Computed values

Formula; Case; Method; net Bader charge of the reacting W atom at the TS [e]; net Bader charge of the reacting C atom at the TS [e]; net Bader charge of the reacting H atom at the TS [e]
bare (110) face of tungsten; "reaction HfCp(NMe2)3 → C11H22HfN3* + H* (by C-H scission; HfCp(NMe2)3 = (cyclopentadienyl)tris(dimethylamido)hafnium) at a full inhibitor layer of benzenethiol (bound by PhSH → C6H5S* + ½ H2; 2.0 per nm²), less one molecule per cell,, 1.48 nm² supercell"; r2SCAN+rVV10; 0.33; -0.55; -0.17